DFT results

InNiSb (space group F-43m); RPA@r2SCAN; enthalpy of formation: -0.19 eV per atom
FeAl (space group Pnma); GGA-PBEsol; enthalpy of formation: -0.26 eV per atom [measured: FeAl (Pm-3m): formation enthalpy = -51.04 kJ/mol, or -0.26452 eV/atom (298 K)]
Mn$_{3}$Co$_{4}$Ge (space group P4/mmm); SOGGA; enthalpy of formation: -0.11 eV per atom
HfPt$_{2}$S$_{3}$Se$_{3}$ (space group P3m1); vdW-DF-C09; enthalpy of formation: -0.77 eV per atom
Cr$_{2}$ZnN (space group P6$_{3}$/mmc); GGA-PBEsol; enthalpy of formation: -0.32 eV per atom
NiV$_{2}$Se$_{6}$ (space group C2/m); r2SCAN+rVV10; enthalpy of formation: -0.61 eV per atom
Mg$_{6}$Ag$_{2}$Ga (space group P-3m1); SOGGA; enthalpy of formation: -0.11 eV per atom
MnCo$_{4}$Al$_{2}$In (space group Pmmm); r²SCAN (remark: doubtful); enthalpy of formation: -0.22 eV per atom
NbSn$_{3}$S$_{2}$Se$_{6}$ (space group P2/m); r2SCAN+rVV10; enthalpy of formation: -0.56 eV per atom
Sc$_{2}$NaAgTe$_{4}$ (space group Ima2); HSE; enthalpy of formation: -1.10 eV per atom
Ti$_{3}$Mo$_{2}$Al (space group P4/mmm); GGA-PBEsol; enthalpy of formation: -0.24 eV per atom
BaRuNi$_{3}$O$_{8}$ (space group R-3m); GGA-PBEsol (remark: doubtful); enthalpy of formation: -1.24 eV per atom